Crystal	Space group	Case	Theory	Remark	Result
tetragonal (P42/nmc) ZrO2 co-doped with Al on 12.5% and Ti on 6.25% of the cation sites, with compensating vacancies on 3.12% of the O sites	-	zero pressure, one Zr26Al4Ti2O62 SQS	HSE06	not checked against measurements; the tetragonal cell is distorted, and is tetragonal only on average	mean optical permittivity 4.44
dipolar dissociation (DD) channel e⁻ + GeOCl → O⁻ + [GeCl]⁺ + e⁻ (gas phase)	-	-	r²SCAN-D4//ωB97X-D3(BJ)	not checked against measurements	thermochemical threshold energy at 0 K 10.28 eV
the reaction SiHF2* → SiF2* + H* on Si-terminated IrSi(011) (axes b < a < c)	-	-	rev-vdW-DF2	the barrier may be far too high, as the path may not begin at the reactant's lowest pose	Si-H distance in the transition state (breaking bond) 1.90 Å; magnitude of the transition state's imaginary frequency (rigid slab) 58 cm-1; net Bader charge on the adsorbate in the transition state 0.00 e; zero-point correction to the forward barrier 0.00 eV
reaction between HF and Sc(OH)2(OScF(OH)(H2O))(H2O) in water yielding ScF2(OH)(H2O) and Sc(OH)3(H2O)	-	pure water as a continuum only, non-dissociated solutes at 1 mol/L	ωB97M-V/SMD//B3LYP-D4	checked against only a few measurements; the continuum hydrates HF too weakly	Gibbs energy of reaction at 25 °C -32.3 kJ/mol; electronic energy of reaction -14.3 kJ/mol
clean (110)-oriented RuAl surface	-	surface Ru atom (bonded to H, 6 Al and 4 Ru, and to Si of the adsorbate; 0.1 Å above the adsorbate-free surface's top heavy atom; one of 4 alike) beside reacted Si2H6 (split into 2 × SiH (on Ru) and 4 × H (on Ru)), 1.00 nm⁻² coverage	r²SCAN ΔSCF on r²SCAN+rVV10 geometries	its lab check passed, but had no case like this; other products may be lower	core-level Ru 3d5/2 binding-energy shift (relative to the substrate's own line) 0.38 eV; initial-state part of the Ru 3d5/2 shift (relative to the substrate's own line) 0.28 eV; final-state (screening) part of the Ru 3d5/2 shift (relative to the substrate's own line) 0.10 eV
hydroxylated (101) face of α-cristobalite (SiO2) bearing 4.9 Q³ silanols per nm²	-	etch step (*O)TiF3 + HF(g) → *OH + TiF4(g) (HF breaking the last Ti-O back bond; once the site has reacted with 2 HF; Ti in place of the reacting Si atom; the site also has a dative bond to *OH), A_cell = 1.63 nm²	rev-vdW-DF2//r²SCAN+rVV10	not checked against measurements	adsorption energy before reaction (negative if bound) -0.51 eV; reaction energy (from the separated reactants to the separated products) 0.26 eV; reaction energy (from the separated reactants to the separated products, at the best site found) 0.08 eV; reaction energy (from the separated reactants to the adsorbed products, before desorption) -0.16 eV
reaction H2* → 2 H* on Al/Ni-terminated NiAl(110) precovered with 7.5 Cl per nm²	-	slab cell with a surface area of 0.94 nm²	harmonic transition-state theory on r²SCAN+rVV10//rev-vdW-DF2	the same calculation in rev-vdW-DF2 missed its lab check on clean surfaces' barriers	log10 of the forward rate constant in s⁻¹ (200 °C) 13.0; log10 of the forward rate constant in s⁻¹ (300 °C) 13.1; log10 of the forward rate constant in s⁻¹ (400 °C) 13.1; log10 of the backward rate constant in s⁻¹ (300 °C, per site at unit coverages) 7.5; log10 of the reaction probability per collision from the gas (300 °C, if the layer doesn't block it) 0.0
zinc-blende InAs	-	Zn at the In position (Zn(In)), defects of charge -1 at 1 × 10²⁰ cm⁻³, no scattering by free electrons or holes	r²SCAN + T-matrix and Boltzmann transport	this method missed its lab check on dopants that give free carriers; the defect's scattering is probably a little low; the change in the bonds probably reaches beyond the atoms calculated; the host's gap nearly or wholly closes in this functional	lattice thermal conductivity at 200 K 31.5 W/(m K); lattice thermal conductivity at 400 K 14.8 W/(m K); lattice thermal conductivity at 600 K 9.17 W/(m K)
bare Ru(0001) substrate	-	ordered monolayer of the alkyne C8H6 (R-C≡CH → RCC* + ½ H2, R = phenyl), grafting density 4.54 molecules/nm², 2 per simulation cell	r²SCAN+rVV10 on rev-vdW-DF2 geometries	not checked against measurements	reaction energy per molecule (from the uncoated surface and the gas, negative if favourable) -3.00 eV; work function of the uncoated surface 5.16 eV
Pca2_1 HfO2 (101) slab in vacuum (6 cation layers)	-	polar axis: c, adsorbates: none	r²SCAN+rVV10	not checked against measurements	energy of the crystal that it was cut from relative to the bulk monoclinic (P21/c) phase 44.8 meV per cation
gas-phase dissociative electron attachment e⁻ + BH2(NMe2) → BH2⁻ + NMe2	-	-	B2GP-PLYP-D3(BJ)//ωB97X-D3(BJ)	not checked against measurements; a ground state's spin is unsure	thermochemical threshold energy at 0 K 5.46 eV
gas-phase dissociative ionization e⁻ + AlF3(py) → AlF2(py) + F⁺ + 2 e⁻	-	py: pyridine	r²SCAN-D4//ωB97X-D3(BJ)	not checked against measurements	thermochemical threshold energy at 0 K 24.50 eV
H/Si(100)-(2×1) (1 ML, one H per dimer atom)	-	F atom (in F4S, which has no bond to the surface; bonded to S; F-S 1.68 Å; one of 2 alike) of reacted SF6 (split into F4S (with no bond to the surface) and 2 × F (on Si)), 0.85 nm⁻² coverage	r²SCAN on r²SCAN+rVV10 geometries	other products may be lower; less sure, as electrons probably drifted into a level that the hole pulls down	Bader charge of F (with the core hole, counting its charge) 0.03 e; adsorbate's gain of Bader electrons with the core hole (which overstates the charge transfer) 0.11
β-Si3N4	-	Sn at the Si position (Sn(Si)), Sn relaxed into a vacancy–Sn_i-like complex with q = -2, phonon–electron scattering omitted, directional avg.	PBEsol (partly with r²SCAN force constants) + T-matrix and Boltzmann transport	the same calculation in r2SCAN missed its lab check on dopants that give free carriers; the defect's scattering is probably a little low; this method makes the pure crystal's conductivity far too high	lattice thermal conductivity at 300 K (1e17 defects/cm³) 162 W/(m K); lattice thermal conductivity at 300 K (1e18 defects/cm³) 156 W/(m K); lattice thermal conductivity at 300 K (1e19 defects/cm³) 123 W/(m K); lattice thermal conductivity at 300 K (1e20 defects/cm³) 53.3 W/(m K)
N occupying the oxygen site in amorphous 2:1:1 In-Ga-Zn oxide	-	on a host O site, original nearest neighbours Ga (1.83 Å), Ga (1.88 Å) and In (2.12 Å)	HISS	a learned potential made the glass; not checked against measurements, and a related check on crystals missed; a single hole may be bound too weakly; one site in one model	effective correlation energy U 0.18 eV
WSi2	I4/mmm	randomly placed interstitial N atoms, concentration of 5.8 per 100 host sites	LDA on PBEsol geometries	-	density of states at the Fermi level 0.15 states/(eV atom)
a-InGaO (In:Ga = 1:5)	-	In atom (with a share of the trapped electrons; neighbours O at 2.09, 2.21, 2.27 and 2.51 Å; nearest metal In at 2.77 Å; 4.6 Å from the defect) at interstitial H (charge -1; as a hydroxyl; nearest metals Ga at 2.4 Å, Ga at 2.7 Å, In at 2.7 Å, Ga at 2.9 Å and Ga at 3.6 Å)	LAK on r²SCAN geometries	such values missed their lab check, which had only other elements; a learned potential made the glass; metals trap two of the electrons, and in HSE06 such forms are almost never as stable as charge +1; includes a lasting rearrangement of the glass	quadrupole coupling C_Q of ¹¹⁵In -397 MHz; field-gradient asymmetry η 0.28
amorphous oxide with a metal composition of In:Ga:Zn = 3:1:1	-	O atom (neighbours Zn at 1.99 Å (which has 4 O), Zn at 2.08 Å (5 O), In at 2.17 Å (5 O), Zn at 2.22 Å (4 O); H at 1.99 Å; 1.99 Å from the defect) with the most spin in its sphere at interstitial H (charge 0; as H on metal; nearest metals In at 1.9 Å, Ga at 2.0 Å, Zn at 2.4 Å, In at 3.5 Å and Zn at 3.6 Å)	HSE06 on r²SCAN geometries	a learned potential made the glass; the structure isn't a minimum in HSE06; this form is never the stable one in HSE06	net s spin on the atom (in its PAW sphere) 0.009 electrons; net p spin on the atom (in its PAW sphere) 0.340 electrons
freestanding Hf0.5Zr0.5O2 membrane with (110) faces and 8 cation layers, derived from the tetragonal P42/nmc polymorph	-	2 H2O adsorbed on each side of the slab per 26 Å² cell, Hf and Zr on alternating planes, indexed to a 3.6 × 3.6 × 5.2 Å bulk cell	r²SCAN+rVV10	not checked against measurements; it may have no barrier to the lower form; only metastable	surface stress along the cell's 5.06 Å edge (positive if tensile) -0.83 N/m; surface stress perpendicular to the cell's 5.06 Å edge (positive if tensile) 0.27 N/m; magnitude of the shear surface stress along the cell's 5.06 Å edge 0.01 N/m
anatase TiO2 with 1 Al for Ti and 1 F for O in 16 formula units	-	lowest arrangement found, stress-free, space group Pm	r²SCAN+rVV10	not checked against measurements	mean bond length of Ti 1.941 Å; shortest bond of Ti 1.798 Å; effective coordination number of Ti 5.9; largest displacement of Ti from its ideal site 0.17 Å; mean bond length of Al 1.887 Å; shortest bond of Al 1.854 Å
vacancy-compensated Sc-doped Pca2₁ Hf0.5Zr0.5O2, Sc on 6.25% of cation sites and vacancies on 1.56% of O sites	-	(001)-oriented film at +1% epitaxial strain, biaxial, one Hf15Zr15Sc2O63 special quasirandom structure, uniform switching through the t-phase	r²SCAN+rVV10	-	mean travel of the anions relative to the cations 0.526 Å; effective charge of an anion over its travel -1.92 e
gas-phase reaction MoCp2Cl2 → MoCp2Cl + Cl	-	-	CCSD(T)//PBE0-D3(BJ)	not checked against measurements	reaction enthalpy at 298 K 283.9 kJ/mol
metal-ferroelectric-metal stack of (001)-oriented Pca2_1 Hf0.5Zr0.5O2 and Rh(001) electrodes at zero bias	-	d = 8 cation planes, ordered cation sublattice, fcc Rh strained to be commensurate with the film, one domain, abrupt junctions, P referred to cubic fluorite and pointing toward higher plane numbers	r²SCAN+rVV10	not checked against measurements; the electrode is strained by up to 6.2%; an electrode reconstructed	mean cation Bader charge in cation plane 1 2.57 e; mean cation Bader charge in cation plane 2 2.67 e; mean cation Bader charge in cation plane 3 2.67 e; mean cation Bader charge in cation plane 4 2.67 e; mean cation Bader charge in cation plane 5 2.67 e; mean cation Bader charge in cation plane 6 2.67 e
[Ti(C2H7O7P2)(OH)(H2O)3]²⁺ in aqueous solution	-	octahedral, singlet, ligand bound by 2 phosphoryl O, protonated at alcohol O and phosphoryl O ×3; ligand, in any protonation state: 1-hydroxyethane-1,1-diphosphonate	ωB97M-V/SMD//B3LYP-D4 with no outer waters	-	intrinsic atomic orbital charge on Ti 1.53 e; intrinsic atomic orbital charge on the 1-hydroxyethane-1,1-diphosphonate ligand -0.12 e; intrinsic atomic orbital charge on the hydroxide ligand -0.14 e; mean intrinsic atomic orbital charge per water ligand 0.24 e; intrinsic atomic orbital charge on the most positive H 0.461 e
hydroxylated (-111) surface of monoclinic ZrO2, with 4.5 bridging OH groups per nm²	-	MoOF4 adsorbed, in-plane cell area 1.33 nm²	transition-state theory on r²SCAN+rVV10	not checked against measurements; includes a rearrangement of the surface	Arrhenius activation energy of molecular desorption (250 °C) 3.00 eV; log10 of the prefactor of molecular desorption in s⁻¹ (250 °C) 18.4; log10 of the rate constant of molecular desorption in s⁻¹ (150 °C) -17.3; log10 of the rate constant of molecular desorption in s⁻¹ (250 °C) -10.5; log10 of the rate constant of molecular desorption in s⁻¹ (350 °C) -5.9; log10 of the rate constant of molecular desorption in s⁻¹ (450 °C) -2.5
CH2CHCH(ads) → CHCHCH(ads) + H(ads) on RhAl(110) with mixed Al/Rh termination	-	-	harmonic transition-state theory on optB88-vdW//rev-vdW-DF2	the same calculation in rev-vdW-DF2 missed its lab check on barriers	log10 of the forward rate constant in s⁻¹ (200 °C) 8.0; log10 of the forward rate constant in s⁻¹ (300 °C) 8.8; log10 of the forward rate constant in s⁻¹ (400 °C) 9.5; log10 of the backward rate constant in s⁻¹ (300 °C, per site at unit coverages) 8.9
AsH3/C54-TiSi2(001) adsorption system with a bare substrate	-	molecular adsorption, coverage 0.64 nm⁻²	r²SCAN+rVV10	the thin slab distorts; the surface is metastable, as it has a lower form; at best metastable, as a reacted form is lower in r2SCAN+rVV10	shortest bond from adsorbate As to surface Ti 2.68 Å; largest change in As-H bond length on adsorption -0.008 Å
beta-MoSi2	P6222	interstitial Co	DD-RSH-CAM	-	distance from the Co atom to its nearest neighbour, Si (charge -1) 2.00 Å
Mo-on-Mo(110) thermal ALD (precursor: Mo(C3H5)(C5H5)(CO)2, first co-reactant: O2, second co-reactant: H2)	-	doses: 10 Pa for 2 s then 100 Pa for 10 s then 100 Pa for 10 s, with 5 s purges	a mean-field microkinetic model on RPBE//rev-vdW-DF2 (worse than guessing on published processes)	this model missed its lab check; the precursor already loosens a ligand as it lands; the model has no sink for the precursor's carbon, so any that stays limits growth; no sign that the precursor is stable; saturation is unsure, as dense layers rebuild the surface	highest temperature of the ALD window (scanned from 50 to 400 °C) 400 °C
clean TiN (100) facet	-	reaction [C4H9S]* + MoO2Br2 → Br* + [C4H9S]MoO2Br at a full inhibitor layer of butanethiol (bound by BuSH → C4H9S* + ½ H2; 5.6 per nm²), in-plane cell area 1.78 nm²	optB88-vdW//r²SCAN+rVV10	not checked against measurements; from a constrained structure, not a true saddle; the reference layer relaxed to a lower form; the top may be a constrained point on the way into the layer	transition-state energy (relative to the separated reactants) 1.46 eV
zinc-blende SiC	-	Gd at the C position (Gd(C)), +3 charge state, Gd displaced from the lattice site on relaxation, without phonon–carrier scattering	HSE06 (partly with r²SCAN force constants) + T-matrix and Boltzmann transport	the same calculation in r2SCAN missed its lab check on dopants that give free carriers; the defect's scattering is probably a little low; may not be converged in the phonon mesh; rough, as it's largely extrapolated to long waves; from a small supercell, whose images affect the defect strongly	lattice thermal conductivity at 300 K (1e21 defects/cm³) 25.7 W/(m K)
aqueous cleavage of the Si-O bond of Si(OH)2-O in the ring Si(OH)2O(Si(OH)2O)3 (a cluster model of SiO2) by H3PO4	-	plus 3 explicit H2O, etchant conc. 1 M, proceeding associatively	PBE0-D3(BJ)/SMD//B3LYP-D4	this method missed its lab check	Gibbs energy barrier at 25 °C (largest rise from the reactants or any minimum reached first) 75.2 kJ/mol; log10 of the Eyring rate per bond in s⁻¹ (25 °C, 1 mol/L of etchant) -0.4